First-principles data

Crystal; System; Theory; Remark; Result
In-Ga-Zn oxide (amorphous, 1:1:2 metal atomic ratio); O atom (bonded to 1 Ga and 3 Zn at 1.93 to 2.03 Å), defect-free, quenched sample 3; HSE06 on r2SCAN geometries; "such values missed their lab check; a learned potential made the glass; the sign means little, as η is near 1"; oxygen-17 quadrupolar coupling C_Q -0.98 MHz
underdense amorphous InGaZnO₄ of density 5.24 g/cm³; "O atom (bonded to 1 In, 1 Ga and 1 Zn; 3.24 Å from the defect) at interstitial H (charge +1; as a hydroxyl; nearest metals Ga at 2.4 Å, Ga at 2.5 Å, Zn at 2.9 Å, Zn at 3.1 Å and Ga at 3.2 Å)"; LAK on r2SCAN geometries; "such values missed their lab check; a learned potential made the glass"; oxygen-17 quadrupolar coupling C_Q 4.70 MHz
a-In-Zn-O (cation ratio In:Zn = 1:3); "O atom (bonded to 3 In and 1 Zn; to 3 In and 2 Zn without the defect; 2.68 Å from the defect) at an O vacancy holding two H (charge +2; as one H on metal and a hydroxyl; the missing O was bonded to 3 In and 1 Zn; nearest metals Zn at 2.1 Å, In at 2.1 Å, In at 2.2 Å, In at 2.7 Å and Zn at 2.8 Å)"; HSE06 on r2SCAN geometries; "such values missed their lab check; a learned potential made the glass"; oxygen-17 quadrupolar coupling C_Q 5.87 MHz
In-Ga-Zn oxide (amorphous, 1:3:2 metal atomic ratio); "O atom (bonded to 2 Ga and 1 Zn; 3.08 Å from the defect) at an O vacancy holding one H (charge +1; as H on metal; the missing O was bonded to 2 In and 1 Ga; nearest metals Ga at 1.8 Å, In at 2.1 Å, In at 2.2 Å, Ga at 3.1 Å and Ga at 3.2 Å)"; LAK on r2SCAN geometries; "such values missed their lab check; a learned potential made the glass"; oxygen-17 quadrupolar coupling C_Q 5.53 MHz
In-Ga-Zn oxide (amorphous, 3:1:1 metal atomic ratio); "O atom (of a hydroxyl; neighbours In at 2.24 Å (which has 5 O), In at 2.33 Å (6 O), In at 2.37 Å (6 O), Zn at 2.49 Å (5 O); H at 0.972 Å; 0.97 Å from the defect) at interstitial H (charge +1; as a hydroxyl; nearest metals Zn at 2.5 Å, In at 2.7 Å, Zn at 2.7 Å, In at 2.8 Å and Zn at 2.8 Å)"; DFT-r2SCAN; "such values missed their lab check; a learned potential made the glass"; "oxygen-17 quadrupolar coupling C_Q -6.94 MHz; electric-field-gradient (EFG) asymmetry η 0.21"
In-Ga-Zn oxide (amorphous, 3:1:2 metal atomic ratio); O atom (bonded to 2 In, 1 Ga and 1 Zn at 1.87 to 2.45 Å), defect-free, quenched sample 7; LAK on r2SCAN geometries; "such values missed their lab check; a learned potential made the glass"; oxygen-17 quadrupolar coupling C_Q -2.89 MHz
In-Ga-Zn oxide (amorphous, 4:2:3 metal atomic ratio); "O atom (bonded to 1 In, 1 Ga and 1 Zn; to 2 In, 1 Ga and 1 Zn without the defect; 3.19 Å from the defect) at an O vacancy (charge +2; the missing O was bonded to 2 In and 2 Zn; nearest metals Zn at 2.3 Å, In at 2.5 Å, Zn at 2.6 Å, In at 3.1 Å and In at 3.3 Å)"; DFT-r2SCAN; "such values missed their lab check; a learned potential made the glass"; "oxygen-17 quadrupolar coupling C_Q 5.56 MHz; electric-field-gradient (EFG) asymmetry η 0.57"
amorphous Ga2O3; "O atom (bonded to 3 Ga; 3.90 Å from the defect) at an O vacancy (charge +2; the missing O was bonded to 3 Ga; nearest metals Ga at 2.1 Å, Ga at 2.1 Å, Ga at 2.3 Å, Ga at 2.7 Å and Ga at 3.1 Å)"; HSE06 on r2SCAN geometries; "such values missed their lab check; a learned potential made the glass"; oxygen-17 quadrupolar coupling C_Q 5.71 MHz
In-Ga-Zn oxide (amorphous, 2:1:3 metal atomic ratio); "O atom (bonded to 4 In; 3.77 Å from the defect) at an O vacancy holding one H (charge -1; as H on metal; the missing O was bonded to 2 In and 1 Zn; nearest metals Zn at 1.8 Å, In at 2.1 Å, In at 2.3 Å, In at 3.3 Å and In at 3.4 Å)"; LAK on r2SCAN geometries; "such values missed their lab check; a learned potential made the glass; metals trap two of the electrons, and in HSE06 such forms are almost never as stable as charge +1; includes a lasting rearrangement of the glass; the sign means little, as η is near 1"; oxygen-17 quadrupolar coupling C_Q -1.67 MHz
In-Ga-Zn oxide (amorphous, 2:1:1 metal atomic ratio); "O atom (bonded to 2 In and 1 Ga; to 2 In and 2 Ga without the defect; 2.60 Å from the defect) at an O vacancy holding two H (charge 0; as two H on metals; the missing O was bonded to 1 In, 1 Ga and 1 Zn; nearest metals Zn at 1.5 Å, Ga at 2.0 Å, In at 2.2 Å, Ga at 2.8 Å and Zn at 3.7 Å)"; LAK on r2SCAN geometries; "such values missed their lab check; a learned potential made the glass; the sign means little, as η is near 1"; oxygen-17 quadrupolar coupling C_Q -3.93 MHz
amorphous In-Ga-Zn oxide (In:Ga:Zn = 1:4:1); O atom (bonded to 2 Ga and 1 Zn at 1.83 to 1.98 Å), defect-free, quenched sample 2; HSE06 on r2SCAN geometries; "such values missed their lab check; a learned potential made the glass"; oxygen-17 quadrupolar coupling C_Q -6.00 MHz
a-In-Zn-O (cation ratio In:Zn = 1:2); O atom (bonded to 1 In and 3 Zn at 1.92 to 2.18 Å), defect-free, quenched sample 1; DFT-r2SCAN; "such values missed their lab check; a learned potential made the glass"; "oxygen-17 quadrupolar coupling C_Q -2.67 MHz; electric-field-gradient (EFG) asymmetry η 0.18"
In-Ga-Zn oxide (amorphous, 4:1:1 metal atomic ratio); "O atom (bonded to 4 In; 3.36 Å from the defect) at an O vacancy holding one H (charge +1; as H on metal; the missing O was bonded to 3 In and 1 Ga; nearest metals In at 2.2 Å, In at 2.2 Å, In at 2.3 Å, Ga at 2.4 Å and In at 3.1 Å)"; DFT-r2SCAN; "such values missed their lab check; a learned potential made the glass"; "oxygen-17 quadrupolar coupling C_Q 3.39 MHz; electric-field-gradient (EFG) asymmetry η 0.34"
a-In-Ga-O (cation ratio In:Ga = 2:1); "O atom (bonded to 1 In and 2 Ga; 2.70 Å from the defect) at an O vacancy (charge +2; the missing O was bonded to 1 In and 2 Ga; nearest metals Ga at 2.3 Å, Ga at 2.4 Å, In at 2.4 Å, Ga at 3.1 Å and Ga at 3.1 Å)"; HSE06 on r2SCAN geometries; "such values missed their lab check; a learned potential made the glass; the structure isn't a minimum in HSE06; includes a lasting rearrangement of the glass"; oxygen-17 quadrupolar coupling C_Q 4.79 MHz
a-In-Zn-O (cation ratio In:Zn = 2:1); "O atom (bonded to 4 In; 3.89 Å from the defect) at an O vacancy (charge 0; the missing O was bonded to 3 In; nearest metals In at 1.7 Å, In at 1.8 Å, In at 2.8 Å, In at 3.3 Å and In at 3.7 Å)"; HSE06 on r2SCAN geometries; "such values missed their lab check; a learned potential made the glass"; oxygen-17 quadrupolar coupling C_Q -3.22 MHz
In-Ga-Zn oxide (amorphous, 2:1:2 metal atomic ratio); O atom (bonded to 1 In, 1 Ga and 2 Zn at 1.87 to 2.23 Å), defect-free, quenched sample 4; r2SCAN with semicore states; "such values missed their lab check; a learned potential made the glass; the sign means little, as η is near 1"; oxygen-17 quadrupolar coupling C_Q -1.45 MHz
amorphous In-Ga oxide (In:Ga = 1:1); O atom (bonded to 1 In and 2 Ga at 1.80 to 2.14 Å), defect-free, quenched sample 4; LAK on r2SCAN geometries; "such values missed their lab check; a learned potential made the glass"; oxygen-17 quadrupolar coupling C_Q 5.50 MHz
In-Ga-Zn oxide (amorphous, 5:1:6 metal atomic ratio); "O atom (bonded to 1 In and 3 Zn; 3.51 Å from the defect) at an O vacancy holding one H (charge -1; as H on metal; the missing O was bonded to 1 In, 1 Ga and 2 Zn; nearest metals Zn at 1.9 Å, Ga at 1.9 Å, In at 2.2 Å, Zn at 2.3 Å and Zn at 3.4 Å)"; HSE06 on r2SCAN geometries; "such values missed their lab check; a learned potential made the glass; it may ionize in a larger cell; metals trap two of the electrons, and in HSE06 such forms are almost never as stable as charge +1"; oxygen-17 quadrupolar coupling C_Q -1.09 MHz
In-Ga-Zn oxide (amorphous, 1:2:1 metal atomic ratio); "O atom (neighbours Ga at 1.87 Å (which has 5 O), Zn at 1.92 Å (4 O), In at 2.04 Å (5 O); 2.71 Å from the defect) at an O vacancy (charge 0; the missing O was bonded to 1 In and 2 Ga; nearest metals In at 1.6 Å, Ga at 1.7 Å, Ga at 2.1 Å, Ga at 3.5 Å and Ga at 3.7 Å)"; DFT-r2SCAN; "such values missed their lab check; a learned potential made the glass"; "oxygen-17 quadrupolar coupling C_Q 5.25 MHz; electric-field-gradient (EFG) asymmetry η 0.61"
In-Ga-Zn oxide (amorphous, 1:1:4 metal atomic ratio); "O atom (bonded to 1 Ga and 2 Zn; 3.15 Å from the defect) at an O vacancy holding one H (charge -1; as H on metal; the missing O was bonded to 1 In and 3 Zn; nearest metals Ga at 1.5 Å, In at 1.8 Å, Zn at 2.5 Å, Zn at 2.6 Å and Zn at 3.3 Å)"; DFT-r2SCAN; "such values missed their lab check; a learned potential made the glass; metals trap two of the electrons, and in HSE06 such forms are almost never as stable as charge +1"; "oxygen-17 quadrupolar coupling C_Q 4.90 MHz; electric-field-gradient (EFG) asymmetry η 0.73"
amorphous In2O3; "O atom (bonded to 3 In; 3.51 Å from the defect) at an O vacancy holding one H (charge -1; as H on metal; the missing O was bonded to 3 In; nearest metals In at 2.1 Å, In at 2.4 Å, In at 2.5 Å, In at 3.2 Å and In at 3.6 Å)"; HSE06 on r2SCAN geometries; "such values missed their lab check; a learned potential made the glass; it may ionize in a larger cell; metals trap two of the electrons, and in HSE06 such forms are almost never as stable as charge +1; includes a lasting rearrangement of the glass"; oxygen-17 quadrupolar coupling C_Q 4.90 MHz
In-Ga-Zn oxide (amorphous, 10:1:1 metal atomic ratio); "O atom (neighbours Zn at 2.00 Å (which has 4 O), Zn at 2.08 Å (5 O), In at 2.11 Å (4 O), In at 2.15 Å (4 O); 2.41 Å from the defect) at an O vacancy holding one H (charge +1; as H on metal; the missing O was bonded to 4 In; nearest metals In at 2.2 Å, In at 2.2 Å, In at 2.5 Å, In at 3.1 Å and Zn at 3.4 Å)"; DFT-r2SCAN; "such values missed their lab check; a learned potential made the glass"; "oxygen-17 quadrupolar coupling C_Q 2.12 MHz; electric-field-gradient (EFG) asymmetry η 0.49"